{"formula": "LaAuAl4Si2", "sg": "R-3m", "xc": "r2SCAN", "mean Bader atomic volume of lanthanum [Å³]": 23.3, "mean Bader atomic volume of gold [Å³]": 38.7, "mean Bader atomic volume of aluminum [Å³]": 8.2, "mean Bader atomic volume of silicon [Å³]": 34.3}
{"formula": "Hf6GeAs3P2", "sg": "C2/m", "xc": "r2SCAN", "mean Bader atomic volume of hafnium [Å³]": 13.9, "mean Bader atomic volume of germanium [Å³]": 24.2, "mean Bader atomic volume of arsenic [Å³]": 25.4, "mean Bader atomic volume of phosphorus [Å³]": 22.7}
{"formula": "Na3PaNp2N6", "sg": "C2/m", "xc": "r2SCAN", "mean Bader atomic volume of sodium [Å³]": 9.1, "mean Bader atomic volume of protactinium [Å³]": 17.6, "mean Bader atomic volume of neptunium [Å³]": 17.0, "mean Bader atomic volume of nitrogen [Å³]": 17.3}
{"formula": "Zr2Ru5ZnSi2", "sg": "P4/mbm", "xc": "r2SCAN", "mean Bader atomic volume of zirconium [Å³]": 13.1, "mean Bader atomic volume of ruthenium [Å³]": 18.4, "mean Bader atomic volume of zinc [Å³]": 12.2, "mean Bader atomic volume of silicon [Å³]": 9.6}
{"formula": "PaHTeSe", "sg": "R3m", "xc": "r2SCAN+rVV10", "mean Bader atomic volume of protactinium [Å³]": 19.2, "mean Bader atomic volume of hydrogen [Å³]": 6.2, "mean Bader atomic volume of tellurium [Å³]": 37.0, "mean Bader atomic volume of selenium [Å³]": 31.6}
{"formula": "Cs2CoSiO4", "sg": "Cmc21", "xc": "r2SCAN+U", "mean Bader atomic volume of cesium [Å³]": 33.3, "mean Bader atomic volume of cobalt [Å³]": 11.5, "mean Bader atomic volume of silicon [Å³]": 2.9, "mean Bader atomic volume of oxygen [Å³]": 16.9}
{"formula": "BaCa2Pt", "sg": "Cmcm", "xc": "r2SCAN", "mean Bader atomic volume of barium [Å³]": 37.6, "mean Bader atomic volume of calcium [Å³]": 26.5, "mean Bader atomic volume of platinum [Å³]": 50.7}
{"formula": "Sc6Ag5", "sg": "Immm", "xc": "r2SCAN", "mean Bader atomic volume of scandium [Å³]": 13.4, "mean Bader atomic volume of silver [Å³]": 30.2}
{"formula": "MgGaSnS4", "sg": "Imma", "xc": "r2SCAN", "mean Bader atomic volume of magnesium [Å³]": 5.7, "mean Bader atomic volume of gallium [Å³]": 13.5, "mean Bader atomic volume of tin [Å³]": 16.9, "mean Bader atomic volume of sulfur [Å³]": 28.0}
{"formula": "Ca2Mn(BO3)2", "sg": "P-1", "xc": "r2SCAN+U", "mean Bader atomic volume of calcium [Å³]": 11.7, "mean Bader atomic volume of manganese [Å³]": 9.5, "mean Bader atomic volume of boron [Å³]": 1.5, "mean Bader atomic volume of oxygen [Å³]": 13.8}
{"formula": "Fe4RhIr3", "sg": "Pmmm", "xc": "r2SCAN", "mean Bader atomic volume of iron [Å³]": 9.4, "mean Bader atomic volume of rhodium [Å³]": 15.9, "mean Bader atomic volume of iridium [Å³]": 17.8}
{"formula": "Mg6Au5Zn", "sg": "Immm", "xc": "r2SCAN", "mean Bader atomic volume of magnesium [Å³]": 5.8, "mean Bader atomic volume of gold [Å³]": 30.5, "mean Bader atomic volume of zinc [Å³]": 22.4}
{"formula": "BaSrCuSi", "sg": "R3m", "xc": "r2SCAN+rVV10", "mean Bader atomic volume of barium [Å³]": 39.0, "mean Bader atomic volume of strontium [Å³]": 43.4, "mean Bader atomic volume of copper [Å³]": 21.2, "mean Bader atomic volume of silicon [Å³]": 29.7}
{"formula": "Sc5ZrN4", "sg": "C2/m", "xc": "r2SCAN", "mean Bader atomic volume of scandium [Å³]": 14.5, "mean Bader atomic volume of zirconium [Å³]": 11.6, "mean Bader atomic volume of nitrogen [Å³]": 14.4}
{"formula": "MnZnGa2", "sg": "P4/mmm", "xc": "r2SCAN", "mean Bader atomic volume of manganese [Å³]": 12.7, "mean Bader atomic volume of zinc [Å³]": 14.0, "mean Bader atomic volume of gallium [Å³]": 16.1}
{"formula": "Zr6Ir5Cu", "sg": "Immm", "xc": "r2SCAN", "mean Bader atomic volume of zirconium [Å³]": 13.0, "mean Bader atomic volume of iridium [Å³]": 23.6, "mean Bader atomic volume of copper [Å³]": 16.4}
{"formula": "CaNi2Sb2", "sg": "C2/m", "xc": "r2SCAN", "mean Bader atomic volume of calcium [Å³]": 14.6, "mean Bader atomic volume of nickel [Å³]": 15.7, "mean Bader atomic volume of antimony [Å³]": 27.4}
{"formula": "LaAg6F12", "sg": "R-3", "xc": "r2SCAN", "mean Bader atomic volume of silver [Å³]": 17.7, "mean Bader atomic volume of lanthanum [Å³]": 19.1, "mean Bader atomic volume of fluorine [Å³]": 14.6}
{"formula": "TiRhCuZn", "sg": "I-4m2", "xc": "r2SCAN", "mean Bader atomic volume of titanium [Å³]": 9.7, "mean Bader atomic volume of rhodium [Å³]": 18.6, "mean Bader atomic volume of copper [Å³]": 13.2, "mean Bader atomic volume of zinc [Å³]": 12.6}
{"formula": "FePd3O6", "sg": "Cmmm", "xc": "r2SCAN+U", "mean Bader atomic volume of iron [Å³]": 9.8, "mean Bader atomic volume of palladium [Å³]": 12.7, "mean Bader atomic volume of oxygen [Å³]": 10.4}
{"formula": "C10H24Cl2GeP2", "sg": "C2/c", "xc": "r2SCAN+rVV10", "mean Bader atomic volume of germanium [Å³]": 25.4, "mean Bader atomic volume of carbon [Å³]": 10.3, "mean Bader atomic volume of phosphorus [Å³]": 11.1, "mean Bader atomic volume of hydrogen [Å³]": 6.2, "mean Bader atomic volume of chlorine [Å³]": 32.0}
{"formula": "Ga2ZrI6", "sg": "R-3", "xc": "r2SCAN+rVV10", "mean Bader atomic volume of gallium [Å³]": 22.7, "mean Bader atomic volume of zirconium [Å³]": 14.6, "mean Bader atomic volume of iodine [Å³]": 46.2}
{"formula": "Ca2InGaSe5", "sg": "Cmc21", "xc": "r2SCAN+rVV10", "mean Bader atomic volume of calcium [Å³]": 14.4, "mean Bader atomic volume of indium [Å³]": 16.9, "mean Bader atomic volume of gallium [Å³]": 13.6, "mean Bader atomic volume of selenium [Å³]": 32.0}
{"formula": "La2CoGeO6", "sg": "P21/c", "xc": "r2SCAN+U", "mean Bader atomic volume of lanthanum [Å³]": 17.3, "mean Bader atomic volume of cobalt [Å³]": 8.6, "mean Bader atomic volume of germanium [Å³]": 6.0, "mean Bader atomic volume of oxygen [Å³]": 11.8}
{"formula": "MgIn15Bi4", "sg": "P4/mmm", "xc": "r2SCAN+rVV10", "mean Bader atomic volume of magnesium [Å³]": 8.1, "mean Bader atomic volume of indium [Å³]": 26.9, "mean Bader atomic volume of bismuth [Å³]": 33.2}
{"formula": "PbMgCdBr6", "sg": "P-31c", "xc": "r2SCAN+rVV10", "mean Bader atomic volume of lead [Å³]": 25.5, "mean Bader atomic volume of magnesium [Å³]": 6.0, "mean Bader atomic volume of cadmium [Å³]": 16.9, "mean Bader atomic volume of bromine [Å³]": 37.1}
{"formula": "LiBaPuTe3", "sg": "Cmcm", "xc": "r2SCAN+rVV10", "mean Bader atomic volume of lithium [Å³]": 3.8, "mean Bader atomic volume of barium [Å³]": 29.2, "mean Bader atomic volume of plutonium [Å³]": 23.2, "mean Bader atomic volume of tellurium [Å³]": 47.4}
{"formula": "Zr6SnO2F22", "sg": "P63mc", "xc": "r2SCAN", "mean Bader atomic volume of zirconium [Å³]": 9.2, "mean Bader atomic volume of tin [Å³]": 21.1, "mean Bader atomic volume of oxygen [Å³]": 13.1, "mean Bader atomic volume of fluorine [Å³]": 12.0}
{"formula": "SrAu5Ga", "sg": "I-4m2", "xc": "r2SCAN", "mean Bader atomic volume of strontium [Å³]": 17.0, "mean Bader atomic volume of gold [Å³]": 21.5, "mean Bader atomic volume of gallium [Å³]": 14.3}
{"formula": "Ca2Pd4BiSb3", "sg": "P-4m2", "xc": "r2SCAN", "mean Bader atomic volume of calcium [Å³]": 15.5, "mean Bader atomic volume of palladium [Å³]": 23.1, "mean Bader atomic volume of bismuth [Å³]": 26.8, "mean Bader atomic volume of antimony [Å³]": 27.0}
{"formula": "Tl3ScSb2Te6", "sg": "C2/m", "xc": "r2SCAN+rVV10", "mean Bader atomic volume of thallium [Å³]": 31.6, "mean Bader atomic volume of scandium [Å³]": 12.3, "mean Bader atomic volume of antimony [Å³]": 25.1, "mean Bader atomic volume of tellurium [Å³]": 39.2}
{"formula": "HgGe2Br4", "sg": "Cm", "xc": "r2SCAN+rVV10", "mean Bader atomic volume of mercury [Å³]": 28.5, "mean Bader atomic volume of germanium [Å³]": 23.3, "mean Bader atomic volume of bromine [Å³]": 36.3}